First-principles data

According to r²SCAN with semicore states, an O atom (bonded to 2 In, 1 Ga and 1 Zn at 1.89 to 2.48 Å) in In-Ga-Zn oxide (amorphous, 1:3:6 metal atomic ratio) (quenched structure 4, no defects) (remark: such values missed their lab check; a learned potential made the glass) has a quadrupole coupling C_Q of ¹⁷O of -2.37 MHz.
According to LAK on r²SCAN geometries, an O atom (bonded to 3 Ga; 3.63 Å from the defect) at interstitial H (charge -1; as a hydroxyl; nearest metals Ga at 2.4 Å, Ga at 2.5 Å, In at 2.6 Å, Ga at 2.7 Å and In at 2.9 Å) in amorphous In-Ga-Zn oxide (In:Ga:Zn = 1:4:1) (remark: such values missed their lab check; a learned potential made the glass; metals trap two of the electrons, and in HSE06 such forms are almost never as stable as charge +1; includes a lasting rearrangement of the glass) has a quadrupole coupling C_Q of ¹⁷O of 4.75 MHz.
At the LAK on r²SCAN geometries level, an O atom (bonded to 2 In and 1 Ga at 1.86 to 2.18 Å) in amorphous InGaZnO4 (cooled at 270 K/ps) (defect-free, quenched sample 7) (remark: such values missed their lab check; a learned potential made the glass; the sign means little, as η is near 1) shows a quadrupole coupling C_Q of ¹⁷O of 4.15 MHz.
According to r2SCAN, an O atom (bonded to 1 In, 2 Ga and 1 Zn; to 1 In and 2 Ga without the defect; 2.78 Å from the defect) at an O vacancy (charge +2; the missing O was bonded to 2 In, 1 Ga and 1 Zn; nearest metals Ga at 1.7 Å, Zn at 2.1 Å, In at 2.4 Å, In at 2.5 Å and In at 3.5 Å) in In-Ga-Zn oxide (amorphous, 2:3:1 metal atomic ratio) (remark: such values missed their lab check; a learned potential made the glass; includes a lasting rearrangement of the glass) has a quadrupole coupling C_Q of ¹⁷O of 2.32 MHz and a field-gradient asymmetry η of 0.84.